First-principles data

tetragonal Cr₈Ru (I4/mmm), (1 1 0) slab, 18.1 Å thick by HSE12 -> work function φ 4.96 eV
Sr₂Ag, (101) thin film, ~10 Å thick, outermost Sr replaced by Ba by HSE06 -> work function φ 2.37 eV
Rh2Ni3, (001) film, about 13 Å thick ({110} on the underlying cubic axes), with Pt for the outermost Ni by vdW-DF-cx (remark: doubtful) -> work function φ 5.35 eV
β-tungsten diphosphide, (1 0 0) slab, 7.9 Å thick by GAM -> work function φ 4.63 eV
orthorhombic Co₃NiSiGe (Pmn2₁), (1 0 0) slab, 3.7 Å thick by HSE06 (remark: doubtful) -> work function φ 4.61 eV
cubic NbMnFeAl (F4̄3m), (1 1 0) slab, 4.2 Å thick by HSE06 (remark: doubtful) -> work function φ 4.44 eV
tetragonal SrMg₂Ir₂ (I4/mmm), (1 0 0) slab, 6.5 Å thick by N12 -> work function φ 3.66 eV
monoclinic CoCu₂Al₈ (C2/m), (0 0 1) slab, 14.9 Å thick by PBEsol -> work function φ 4.22 eV
tetragonal La₄PdAg₃ (P4/mmm), (1 1 0) slab, 5.3 Å thick by AM05 -> work function φ 1.86 eV
monoclinic Ag₆ZnGa₅ (C2/m), (0 1 0) slab, 8.7 Å thick by PBEsol -> work function φ 4.33 eV
Co, (0001) film, about 10 Å thick, with Rh for the outermost Co by HISS (remark: doubtful) -> work function φ 5.41 eV
orthorhombic plutonium (Fddd), (0 1 0) slab, 9.7 Å thick by PBEsol+SOC -> work function φ 3.33 eV
tetragonal Ba₃MgAg₂ (P4/mmm), (1 1 0) slab, 11.4 Å thick by HISS -> work function φ 2.36 eV
monoclinic NiTi, (0 0 1) slab, 4.6 Å thick by HSE12s -> work function φ 3.95 eV
ScNi, (110) thin film, ~9 Å thick, outermost Ni replaced by Pd by vdW-DF-C09 -> work function φ 3.36 eV
Hf₂TiTe₆, neutral Ti_Te center (next to 3 Hf) in a sheet, 27-atom supercell by r2SCAN+SOC (remark: doubtful) -> work function φ 4.68 eV